Relaxed structures from a DFT study of interstitial Li at the In core of the perfect 60° dislocation in InP (F-43m)

They can include metastable forms and reference structures, such as a clean host or a free molecule. Learned potentials proposed many of the starting structures, and made any amorphous part.

The defect in the dipole's cell (In288LiP288, charge -1), relaxed in r2SCAN:
577
Lattice="19.6787 -20.5315 -0.9592 23.5939 20.5315 0.4259 0 0 16.707" pbc="T T T"
P 23.928 -3.857 -0.059
In 19.052 -2.981 -0.065
In 26.341 -2.992 -0.051
P 16.71 -3.887 0.04
P 21.707 -7.263 0.125
P 29.093 -7.181 0.139
In 24.114 -6.414 0.092
P 31.583 -3.538 0.086
P 21.52 -17.529 0.209
In 23.975 -16.655 0.203
P 24.138 -14.088 0.224
In 26.584 -13.253 0.229
P 26.644 -10.667 0.193
In 21.773 -9.822 0.201
In 29.079 -9.79 0.217
In 16.906 -6.425 0.209
In 31.517 -6.185 0.192
P 11.424 -0.634 0.236
In 16.792 -16.692 0.266
P 16.944 -14.136 0.338
In 19.336 -13.248 0.263
P 19.374 -10.691 0.262
In 14.62 -9.856 0.4
P 14.551 -7.326 0.41
In 34.229 -2.826 0.376
P 12.241 -10.719 0.538
In 12.066 -3.087 0.452
In 9.829 -6.614 0.642
P 42.165 -0.468 0.574
P 35.018 -0.377 0.621
In 37.464 0.409 0.576
P 7.411 -7.324 0.77
P 9.804 -4.126 0.8
P 38 2.937 0.765
In 5.357 -2.927 0.93
In 35.85 7.293 0.893
In 31.449 0.757 1.029
In 33.453 4.035 0.951
P 33.434 6.555 1.006
P 6.046 -0.444 1.139
In 1.332 0.469 1.102
In 31.023 10.692 1.11
In 8.576 0.387 1.162
P 9.214 2.901 1.193
P 31.065 3.286 1.167
In 28.672 7.407 1.19
P 28.61 9.917 1.232
In 11.795 3.61 1.278
In 26.424 3.805 1.302
P 11.773 6.257 1.256
P 26.307 6.409 1.341
In 14.185 7.215 1.322
P 14.205 9.83 1.257
P 21.48 9.815 1.345
In 16.641 10.677 1.323
In 23.871 10.706 1.309
P 16.724 13.255 1.318
P 23.948 13.258 1.344
In 26.341 14.164 1.302
P 16.853 2.951 1.448
P 19.107 6.385 1.386
In 21.504 7.255 1.373
In 19.167 14.099 1.359
P 19.401 16.657 1.417
P 26.543 16.711 1.392
In 21.855 17.55 1.429
P 14.922 -0.561 1.466
P 24.078 2.943 1.483
In 19.26 3.818 1.481
In 17.261 0.398 1.635
P 22.142 -0.474 1.734
In 24.509 0.403 1.729
P 29.293 -0.368 1.752
P 20.278 -3.858 2.044
In 22.661 -2.999 2.003
P 27.683 -3.792 2.069
In 15.501 -3.011 2.11
In 30.115 -2.811 2.096
P 25.375 -7.243 2.192
In 20.484 -6.409 2.208
In 27.796 -6.364 2.208
P 17.936 -17.572 2.344
In 20.349 -16.661 2.301
P 20.521 -14.102 2.345
In 22.936 -13.232 2.313
P 22.99 -10.667 2.29
P 30.277 -10.719 2.318
In 25.412 -9.815 2.273
P 18.106 -7.285 2.297
P 32.728 -7.151 2.298
In 15.785 -13.256 2.435
In 18.181 -9.834 2.355
In 35.2 -6.372 2.439
P 15.8 -10.713 2.475
In 13.361 -6.488 2.511
P 13.222 -3.967 2.52
P 35.392 -3.804 2.474
In 37.903 -2.986 2.548
In 11.045 -9.919 2.642
P 11.012 -7.409 2.713
P 38.589 -0.489 2.658
In 41.025 0.427 2.661
In 33.703 0.615 2.702
In 6.287 -6.434 2.877
In 8.778 -3.171 2.917
In 36.893 3.874 2.857
P 6.375 -3.901 3
P 34.518 3.07 3.007
P 36.995 6.415 2.961
In 32.264 7.362 3.112
P 2.459 -0.425 3.187
In 4.925 0.466 3.224
P 5.481 2.997 3.249
P 32.208 9.877 3.185
P 9.531 -0.73 3.281
In 7.99 3.8 3.277
In 29.994 4.015 3.275
P 8.105 6.385 3.282
P 29.828 6.582 3.324
In 10.569 7.194 3.332
In 13.002 10.76 3.328
In 27.44 10.751 3.333
In 13.561 0.257 3.429
P 13.138 2.84 3.389
Li 27.523 5.605 3.42
P 15.448 6.369 3.427
In 25.041 7.328 3.418
P 17.859 9.809 3.418
P 25.058 9.86 3.401
In 20.275 10.671 3.434
P 20.361 13.233 3.446
P 27.477 13.283 3.382
In 22.775 14.119 3.442
P 27.627 3.062 3.481
In 15.552 3.782 3.504
P 22.703 6.389 3.476
In 17.869 7.235 3.466
P 23.01 16.672 3.51
In 25.429 17.597 3.492
P 20.512 2.962 3.591
In 22.892 3.833 3.564
P 18.536 -0.463 3.769
In 20.909 0.415 3.788
In 28.093 0.503 3.774
P 25.754 -0.441 3.858
P 23.94 -3.838 4.118
In 19.051 -2.981 4.112
In 26.353 -2.966 4.116
P 16.71 -3.887 4.218
P 31.58 -3.547 4.245
P 21.714 -7.255 4.302
P 29.093 -7.181 4.312
In 24.121 -6.401 4.267
P 21.517 -17.53 4.384
In 16.787 -16.691 4.436
In 23.973 -16.655 4.378
P 24.137 -14.088 4.4
In 26.583 -13.253 4.406
In 19.335 -13.246 4.438
P 19.377 -10.688 4.438
P 26.644 -10.667 4.369
In 21.776 -9.816 4.377
In 29.079 -9.792 4.392
In 16.905 -6.426 4.385
In 31.518 -6.195 4.358
P 11.427 -0.633 4.413
P 16.942 -14.134 4.512
In 14.619 -9.858 4.574
P 14.55 -7.327 4.586
In 12.067 -3.086 4.63
In 34.217 -2.852 4.551
P 12.24 -10.722 4.713
P 42.155 -0.467 4.743
P 34.964 -0.37 4.719
In 37.435 0.425 4.723
In 9.831 -6.612 4.821
P 7.414 -7.322 4.948
P 37.987 2.946 4.932
P 9.805 -4.125 4.978
In 5.358 -2.928 5.108
In 33.471 4.045 5.102
In 35.85 7.29 5.061
P 33.43 6.559 5.189
P 6.052 -0.446 5.314
In 8.581 0.387 5.339
In 1.326 0.469 5.274
In 31.03 10.695 5.297
P 9.216 2.901 5.37
P 31.095 3.234 5.371
P 11.773 6.257 5.432
P 14.206 9.83 5.431
P 28.613 9.936 5.423
In 11.796 3.61 5.455
P 26.316 6.43 5.496
In 14.186 7.215 5.498
In 28.687 7.434 5.473
P 21.48 9.814 5.524
In 16.641 10.678 5.498
In 23.871 10.705 5.503
P 16.725 13.257 5.488
P 23.949 13.256 5.525
In 19.169 14.098 5.536
In 26.341 14.163 5.485
P 14.921 -0.56 5.644
P 16.854 2.952 5.625
In 26.42 3.835 5.627
P 19.106 6.384 5.566
In 21.502 7.255 5.568
P 19.404 16.656 5.591
P 26.545 16.709 5.569
In 21.857 17.549 5.604
P 24.079 2.95 5.676
In 19.261 3.819 5.66
In 17.26 0.4 5.815
P 22.152 -0.468 5.914
P 29.314 -0.411 5.899
In 24.519 0.411 5.917
In 31.459 0.825 6.036
P 20.282 -3.854 6.221
P 27.683 -3.794 6.244
In 22.665 -2.994 6.182
In 15.502 -3.01 6.288
In 30.132 -2.884 6.277
In 25.413 -9.814 6.449
P 25.376 -7.24 6.368
In 20.487 -6.405 6.384
In 27.8 -6.37 6.382
P 17.929 -17.571 6.516
In 20.346 -16.661 6.475
P 20.519 -14.101 6.52
In 22.936 -13.231 6.488
P 22.991 -10.665 6.466
P 30.278 -10.719 6.493
In 18.184 -9.829 6.531
P 18.108 -7.281 6.473
P 32.729 -7.153 6.47
In 15.793 -13.247 6.611
In 35.203 -6.378 6.611
P 35.398 -3.805 6.644
P 15.803 -10.706 6.651
In 13.363 -6.487 6.689
P 13.223 -3.966 6.696
In 37.911 -2.984 6.721
In 11.052 -9.916 6.821
P 38.565 -0.478 6.811
In 41.015 0.429 6.828
P 11.015 -7.406 6.891
In 34.059 0.644 6.903
In 36.934 3.899 7.04
In 6.287 -6.437 7.058
In 8.776 -3.172 7.095
P 37.001 6.433 7.138
P 6.374 -3.903 7.178
P 34.546 3.137 7.188
In 32.272 7.365 7.307
P 2.466 -0.425 7.353
In 4.929 0.467 7.395
P 5.483 2.998 7.423
P 32.219 9.881 7.367
P 9.527 -0.732 7.461
In 7.991 3.801 7.452
In 29.929 4.052 7.467
P 8.105 6.386 7.458
P 29.874 6.566 7.507
In 10.569 7.193 7.508
In 13.004 10.757 7.504
In 27.439 10.751 7.533
In 13.558 0.256 7.606
P 13.136 2.839 7.566
P 15.447 6.368 7.604
P 22.732 6.392 7.65
In 17.867 7.232 7.644
In 25.103 7.288 7.618
P 17.859 9.806 7.591
P 25.067 9.835 7.578
In 20.275 10.669 7.613
P 20.362 13.231 7.621
P 27.477 13.283 7.565
In 22.775 14.118 7.621
P 27.656 3.008 7.688
In 15.551 3.781 7.681
P 23.012 16.671 7.684
In 25.429 17.599 7.667
P 20.509 2.963 7.771
In 22.887 3.835 7.759
P 18.538 -0.461 7.946
P 25.776 -0.464 8.03
In 20.911 0.418 7.967
In 28.111 0.489 7.97
P 23.939 -3.844 8.295
In 19.053 -2.979 8.289
In 26.355 -2.987 8.303
In 24.12 -6.405 8.445
P 16.712 -3.886 8.395
P 31.584 -3.563 8.435
P 26.644 -10.666 8.545
P 21.713 -7.256 8.479
P 29.093 -7.183 8.489
In 31.522 -6.213 8.538
P 21.52 -17.527 8.555
In 16.798 -16.687 8.617
In 23.975 -16.654 8.552
P 24.138 -14.087 8.575
In 26.584 -13.253 8.581
In 19.338 -13.244 8.615
P 19.377 -10.687 8.615
In 21.776 -9.817 8.554
In 29.079 -9.795 8.569
In 16.907 -6.425 8.562
P 11.424 -0.637 8.591
P 16.944 -14.13 8.689
In 34.223 -2.888 8.73
In 14.62 -9.858 8.753
P 14.551 -7.326 8.764
In 12.065 -3.09 8.806
P 12.242 -10.724 8.892
P 42.175 -0.47 8.894
In 37.497 0.427 8.923
In 9.828 -6.619 8.998
P 35.029 -0.417 8.964
P 7.411 -7.333 9.126
P 37.996 2.954 9.12
P 9.803 -4.13 9.154
In 35.855 7.288 9.248
In 5.356 -2.927 9.285
In 33.449 4.032 9.313
In 1.339 0.471 9.439
P 33.442 6.549 9.376
P 6.044 -0.444 9.493
In 8.573 0.387 9.517
P 9.213 2.901 9.546
P 31.086 3.183 9.537
In 31.019 10.681 9.474
In 11.794 3.609 9.631
P 11.772 6.256 9.609
In 28.664 7.352 9.604
P 14.205 9.827 9.608
P 28.617 9.879 9.594
P 19.113 6.386 9.741
P 26.314 6.416 9.685
In 14.185 7.213 9.676
In 21.515 7.252 9.738
P 21.481 9.812 9.7
In 16.642 10.671 9.673
In 23.877 10.694 9.676
P 16.727 13.249 9.659
P 23.948 13.25 9.701
In 19.17 14.095 9.71
In 26.336 14.17 9.662
P 26.541 16.715 9.747
P 14.919 -0.561 9.819
P 16.851 2.952 9.802
P 24.111 2.956 9.849
In 19.257 3.821 9.838
In 26.459 3.866 9.771
P 19.407 16.654 9.763
In 21.862 17.548 9.78
In 17.257 0.4 9.99
P 22.166 -0.463 10.084
P 29.341 -0.419 10.097
In 24.537 0.418 10.086
P 20.284 -3.851 10.397
P 27.686 -3.8 10.428
In 22.668 -2.991 10.36
In 31.472 0.818 10.403
P 25.376 -7.242 10.546
In 15.502 -3.01 10.464
In 30.136 -2.892 10.471
P 22.991 -10.665 10.643
In 25.413 -9.815 10.627
In 20.488 -6.403 10.561
In 27.8 -6.375 10.563
P 17.946 -17.565 10.692
In 20.359 -16.656 10.651
P 20.524 -14.098 10.697
In 22.939 -13.23 10.665
P 30.276 -10.722 10.671
In 18.186 -9.828 10.708
P 18.109 -7.28 10.65
P 32.728 -7.163 10.652
In 15.799 -13.245 10.792
P 15.805 -10.704 10.829
In 35.204 -6.4 10.784
P 35.408 -3.833 10.815
In 13.361 -6.488 10.866
P 13.223 -3.967 10.873
In 37.918 -2.994 10.898
In 11.048 -9.92 10.998
P 38.653 -0.503 10.97
In 41.076 0.432 10.99
P 11.014 -7.41 11.068
In 34.112 0.646 11.127
In 6.285 -6.437 11.23
In 36.934 3.903 11.23
In 8.775 -3.173 11.271
P 37.009 6.435 11.323
P 6.373 -3.902 11.353
P 34.547 3.144 11.39
P 2.455 -0.42 11.534
In 32.257 7.354 11.483
P 32.218 9.872 11.542
P 9.527 -0.732 11.636
In 4.92 0.468 11.575
P 5.48 2.998 11.6
In 7.989 3.799 11.63
P 8.104 6.384 11.634
P 13.135 2.839 11.743
In 29.96 4.004 11.685
P 29.869 6.529 11.665
In 10.568 7.191 11.684
In 13.002 10.75 11.682
In 27.437 10.746 11.681
P 27.476 13.28 11.733
In 13.558 0.256 11.782
P 27.66 2.992 11.846
P 15.45 6.37 11.781
P 22.731 6.392 11.828
In 17.873 7.234 11.82
In 25.11 7.277 11.776
P 17.859 9.808 11.771
P 25.066 9.829 11.755
In 20.277 10.668 11.789
P 20.36 13.232 11.799
In 22.775 14.116 11.796
In 25.426 17.602 11.846
P 20.513 2.963 11.942
In 15.549 3.782 11.857
In 22.894 3.835 11.921
P 23.01 16.672 11.864
P 18.536 -0.462 12.117
In 20.909 0.418 12.132
P 25.769 -0.469 12.204
In 28.111 0.471 12.169
P 23.937 -3.847 12.472
In 19.052 -2.98 12.465
In 26.352 -2.988 12.486
In 24.119 -6.407 12.623
P 16.711 -3.887 12.571
P 31.59 -3.569 12.617
P 21.52 -17.527 12.737
In 23.975 -16.655 12.732
P 26.643 -10.669 12.722
In 21.777 -9.817 12.731
In 29.078 -9.796 12.747
P 21.712 -7.257 12.655
P 29.091 -7.187 12.67
In 16.905 -6.426 12.739
In 31.521 -6.214 12.72
In 16.811 -16.684 12.795
P 24.138 -14.088 12.753
In 26.583 -13.254 12.759
In 19.343 -13.243 12.793
P 19.378 -10.686 12.792
P 11.423 -0.636 12.767
P 16.952 -14.129 12.868
In 14.617 -9.86 12.93
P 14.55 -7.329 12.94
In 34.233 -2.913 12.9
In 12.065 -3.088 12.982
P 12.239 -10.729 13.069
P 35.203 -0.5 13.063
P 42.164 -0.463 13.094
In 37.61 0.419 13.076
In 9.828 -6.617 13.173
P 7.411 -7.329 13.299
P 9.804 -4.128 13.33
P 38.017 2.955 13.295
In 35.844 7.281 13.429
In 5.356 -2.927 13.46
In 33.409 4.014 13.518
In 1.332 0.471 13.628
P 33.432 6.536 13.551
In 31.018 10.685 13.643
P 6.043 -0.443 13.669
In 8.572 0.387 13.692
P 9.213 2.901 13.723
In 28.651 7.375 13.732
P 31.076 3.111 13.769
In 11.794 3.609 13.809
P 11.772 6.256 13.786
P 14.204 9.829 13.788
P 28.611 9.897 13.751
In 23.88 10.694 13.846
P 16.723 13.253 13.846
In 26.339 14.165 13.833
In 26.464 3.851 13.923
P 19.115 6.386 13.919
P 26.313 6.408 13.857
In 14.185 7.214 13.852
In 21.518 7.25 13.912
P 21.483 9.811 13.877
In 16.641 10.674 13.853
P 23.949 13.25 13.878
In 19.166 14.096 13.889
P 19.405 16.656 13.947
P 26.541 16.712 13.923
P 14.921 -0.56 13.995
P 16.852 2.952 13.977
P 24.107 2.957 14.016
In 19.258 3.82 14.009
In 21.859 17.554 13.957
In 17.261 0.4 14.165
In 24.512 0.416 14.247
P 22.147 -0.47 14.252
P 29.333 -0.425 14.275
In 22.664 -2.995 14.534
P 20.28 -3.855 14.573
P 27.68 -3.808 14.605
In 15.502 -3.009 14.64
In 30.127 -2.872 14.642
P 25.372 -7.249 14.723
In 20.486 -6.406 14.738
In 27.794 -6.377 14.742
In 20.354 -16.66 14.833
In 22.938 -13.233 14.843
P 22.989 -10.669 14.821
P 30.276 -10.72 14.849
In 25.411 -9.819 14.804
P 18.107 -7.282 14.827
P 32.726 -7.154 14.837
In 31.495 0.736 14.771
P 17.941 -17.569 14.877
P 20.522 -14.102 14.876
In 18.184 -9.83 14.885
In 15.796 -13.248 14.968
P 15.804 -10.706 15.006
In 13.364 -6.485 15.042
In 35.2 -6.385 14.973
P 13.223 -3.965 15.05
P 35.397 -3.816 15.015
In 37.908 -2.984 15.075
In 34.175 0.574 15.13
In 11.051 -9.913 15.172
P 11.016 -7.404 15.243
P 38.618 -0.493 15.201
In 41.048 0.429 15.197
In 6.286 -6.436 15.405
In 8.776 -3.173 15.446
In 36.927 3.894 15.403
P 6.374 -3.902 15.529
P 34.56 3.096 15.547
P 37.008 6.429 15.498
In 32.254 7.371 15.646
P 2.457 -0.422 15.715
P 32.219 9.887 15.715
P 9.528 -0.731 15.811
In 4.922 0.468 15.753
P 5.481 2.998 15.779
In 7.99 3.8 15.807
In 29.93 4.095 15.796
P 8.104 6.385 15.812
P 29.845 6.605 15.811
In 27.441 10.744 15.849
P 13.137 2.839 15.92
In 10.569 7.193 15.862
In 25.107 7.284 15.928
P 17.858 9.808 15.948
P 25.068 9.832 15.934
In 13.001 10.757 15.861
P 27.477 13.279 15.909
In 13.559 0.256 15.959
P 27.673 2.965 15.99
In 15.551 3.781 16.034
P 15.447 6.369 15.957
P 22.735 6.39 16.009
In 17.868 7.234 15.994
In 20.275 10.671 15.962
P 20.36 13.234 15.976
In 22.773 14.121 15.969
P 23.008 16.675 16.04
In 25.427 17.599 16.022
P 20.506 2.96 16.117
In 22.885 3.83 16.082
P 18.538 -0.463 16.296
In 20.912 0.415 16.31
In 28.058 0.413 16.317
P 25.706 -0.483 16.371
